dinickel germanide (space group P6̄2m, hexagonal) by AM05 → calculated band gap 0.00 eV